First-principles data

Task: estimate the r2SCAN+rVV10 result for C5H5NIBr (space group P-1, no. 2).
Answer: C 2p orbital occupancy per atom 2.6, occupied C 2p band center relative to the valence band maximum -5.84 eV, H 1s orbital occupancy per atom 0.6, occupied H 1s band center relative to the valence band maximum -7.01 eV, N 2p orbital occupancy per atom 3.1 and occupied N 2p band center relative to the valence band maximum -7.16 eV

Q: What does r2SCAN+rVV10 give for BaAg2SnSe2S2 (space group C2, no. 5)?
A: The Ag 4d orbital occupancy per atom is 9.8, the occupied Ag 4d band center relative to the valence band maximum is -4.25 eV, the Ba 5p orbital occupancy per atom is 6.0, the occupied Ba 5p band center relative to the valence band maximum is -13.64 eV, the Sn 5s orbital occupancy per atom is 1.2 and the occupied Sn 5s band center relative to the valence band maximum is -9.43 eV.

Q: What does r2SCAN give for C-type AlP3O9 (space group Cc)?
A: The Al 3p orbital occupancy per atom is 0.8, the occupied Al 3p band center relative to the valence band maximum is -5.45 eV, the P 3p orbital occupancy per atom is 1.1, the occupied P 3p band center relative to the valence band maximum is -5.93 eV, the O 2p orbital occupancy per atom is 5.1 and the occupied O 2p band center relative to the valence band maximum is -3.01 eV.

Task: estimate the r2SCAN+U result for Cs2MnV2O6Cl2 (space group Cmm2, no. 35).
Answer: Cs 5p orbital occupancy per atom 6.0, occupied Cs 5p band center relative to the valence band maximum -6.72 eV, Mn 3d orbital occupancy per atom 5.1, occupied Mn 3d band center relative to the valence band maximum -2.41 eV, V 3d orbital occupancy per atom 2.9 and occupied V 3d band center relative to the valence band maximum -4.14 eV

Task: estimate the r2SCAN result for Zr3PdPt2Zn2In (space group Amm2, no. 38).
Answer: Zr 4d orbital occupancy per atom 3.1, centre of gravity of the occupied Zr 4d states with respect to the Fermi energy -2.52 eV, Pd 4d orbital occupancy per atom 9.4, centre of gravity of the occupied Pd 4d states with respect to the Fermi energy -3.54 eV, Pt 5d orbital occupancy per atom 8.9 and centre of gravity of the occupied Pt 5d states with respect to the Fermi energy -4.08 eV

Q: What does r2SCAN give for La2PtO2 (space group I4/mmm, no. 139)?
A: The O 2p orbital occupancy per atom is 4.6 and the occupied O 2p band center relative to the valence band maximum is -3.00 eV.

Task: estimate the r2SCAN result for GdWO4Br (space group P-1, no. 2).
Answer: O 2p orbital occupancy per atom 4.8, occupied O 2p band center relative to the valence band maximum -3.73 eV, Br 4p orbital occupancy per atom 5.5 and occupied Br 4p band center relative to the valence band maximum -1.29 eV

Q: What does r2SCAN+rVV10 give for V3WTe7Se (space group R3m, no. 160)?
A: The Te 5p orbital occupancy per atom is 4.2, the centre of gravity of the occupied Te 5p states with respect to the Fermi energy is -2.98 eV, the Se 4p orbital occupancy per atom is 4.5 and the centre of gravity of the occupied Se 4p states with respect to the Fermi energy is -3.24 eV.

Task: estimate the r2SCAN+rVV10 result for C16H14N4OS (space group P-1, no. 2).
Answer: C 2p orbital occupancy per atom 2.8, occupied C 2p band center relative to the valence band maximum -4.42 eV, H 1s orbital occupancy per atom 0.7, occupied H 1s band center relative to the valence band maximum -5.05 eV, O 2p orbital occupancy per atom 4.5 and occupied O 2p band center relative to the valence band maximum -3.71 eV

Q: What does r2SCAN+U give for CuZnCoF6 (space group C2/c, no. 15)?
A: The Cu 3d orbital occupancy per atom is 9.1, the occupied Cu 3d band center relative to the valence band maximum is -1.99 eV, the Zn 3d orbital occupancy per atom is 9.9, the occupied Zn 3d band center relative to the valence band maximum is -4.49 eV, the Co 3d orbital occupancy per atom is 7.1 and the occupied Co 3d band center relative to the valence band maximum is -2.42 eV.

Q: What does r2SCAN give for HfPd12In3 (space group P4/mmm)?
A: The In 5p orbital occupancy per atom is 1.9 and the centre of gravity of the occupied In 5p states with respect to the Fermi energy is -3.60 eV.

Task: estimate the r2SCAN result for MgGa4Sn (space group P-1, no. 2).
Answer: Sn 5p orbital occupancy per atom 2.3 and centre of gravity of the occupied Sn 5p states with respect to the Fermi energy -3.21 eV

Task: estimate the r2SCAN result for Rb3IrO4 (space group I4/mmm, no. 139).
Answer: Rb 4p orbital occupancy per atom 6.0, occupied Rb 4p band center relative to the valence band maximum -10.45 eV, Ir 5d orbital occupancy per atom 6.4, occupied Ir 5d band center relative to the valence band maximum -4.18 eV, O 2p orbital occupancy per atom 5.0 and occupied O 2p band center relative to the valence band maximum -2.81 eV

Task: estimate the r2SCAN result for Zr5SiSb2 (space group I4/mcm, no. 140).
Answer: Sb 5p orbital occupancy per atom 3.6 and centre of gravity of the occupied Sb 5p states with respect to the Fermi energy -3.70 eV

Q: What does r2SCAN+U give for Sr5Ca3Mn4Fe4O24 (space group Cm)?
A: The Mn 3d orbital occupancy per atom is 4.8, the centre of gravity of the occupied Mn 3d states with respect to the Fermi energy is -4.10 eV, the Fe 3d orbital occupancy per atom is 5.6, the centre of gravity of the occupied Fe 3d states with respect to the Fermi energy is -5.87 eV, the O 2p orbital occupancy per atom is 5.1 and the centre of gravity of the occupied O 2p states with respect to the Fermi energy is -2.50 eV.

Task: estimate the r2SCAN+rVV10 result for Sr2Ni2Ge (space group R-3m, no. 166).
Answer: Ni 3d orbital occupancy per atom 9.0, centre of gravity of the occupied Ni 3d states with respect to the Fermi energy -1.92 eV, Ge 4s orbital occupancy per atom 1.5, centre of gravity of the occupied Ge 4s states with respect to the Fermi energy -9.45 eV, Ge 4p orbital occupancy per atom 3.6 and centre of gravity of the occupied Ge 4p states with respect to the Fermi energy -3.52 eV

Task: estimate the r2SCAN result for Ca8AgGa2 (space group C2/m, no. 12).
Answer: Ag 4d orbital occupancy per atom 9.9, centre of gravity of the occupied Ag 4d states with respect to the Fermi energy -4.78 eV, Ga 4s orbital occupancy per atom 1.7, centre of gravity of the occupied Ga 4s states with respect to the Fermi energy -5.69 eV, Ga 4p orbital occupancy per atom 3.9 and centre of gravity of the occupied Ga 4p states with respect to the Fermi energy -1.08 eV

Q: What does r2SCAN give for AcPaNi2Si2 (space group P-3m1, no. 164)?
A: The Ac 6d orbital occupancy per atom is 2.2, the centre of gravity of the occupied Ac 6d states with respect to the Fermi energy is -2.71 eV, the Ac 5f orbital occupancy per atom is 0.4, the centre of gravity of the occupied Ac 5f states with respect to the Fermi energy is -2.54 eV, the Pa 6d orbital occupancy per atom is 3.3 and the centre of gravity of the occupied Pa 6d states with respect to the Fermi energy is -3.12 eV.

Q: What does r2SCAN+U give for MnSO4 (space group F-43m, no. 216)?
A: The Mn 3d orbital occupancy per atom is 5.2, the occupied Mn 3d band center relative to the valence band maximum is -1.47 eV, the S 3p orbital occupancy per atom is 1.2, the occupied S 3p band center relative to the valence band maximum is -6.59 eV, the O 2p orbital occupancy per atom is 5.0 and the occupied O 2p band center relative to the valence band maximum is -3.30 eV.

Q: What does r2SCAN give for Ba2BiO4 (space group P1)?
A: The Ba 5p orbital occupancy per atom is 5.9, the occupied Ba 5p band center relative to the valence band maximum is -12.43 eV, the Bi 6s orbital occupancy per atom is 1.4, the occupied Bi 6s band center relative to the valence band maximum is -9.31 eV, the Bi 6p orbital occupancy per atom is 1.2 and the occupied Bi 6p band center relative to the valence band maximum is -4.93 eV.

Task: estimate the r2SCAN+rVV10 result for (NH4)2SnP4O13 (space group P-1, no. 2).
Answer: Sn 5p orbital occupancy per atom 0.9, occupied Sn 5p band center relative to the valence band maximum -5.62 eV, P 3p orbital occupancy per atom 1.1, occupied P 3p band center relative to the valence band maximum -5.30 eV, O 2p orbital occupancy per atom 5.0 and occupied O 2p band center relative to the valence band maximum -2.66 eV

Task: estimate the r2SCAN+U result for Ag2CuCoF6 (space group P21/c).
Answer: F 2p orbital occupancy per atom 5.7 and occupied F 2p band center relative to the valence band maximum -4.78 eV

Task: estimate the r2SCAN+rVV10 result for RhSbBr6 (space group C2, no. 5).
Answer: Rh 4d orbital occupancy per atom 7.8, occupied Rh 4d band center relative to the valence band maximum -2.64 eV, Sb 5s orbital occupancy per atom 2.0, occupied Sb 5s band center relative to the valence band maximum -8.08 eV, Sb 5p orbital occupancy per atom 2.1 and Br 4p orbital occupancy per atom 5.2

Q: What does r2SCAN give for LaScAl6 (space group P-6m2)?
A: The Al 3p orbital occupancy per atom is 2.1 and the centre of gravity of the occupied Al 3p states with respect to the Fermi energy is -3.18 eV.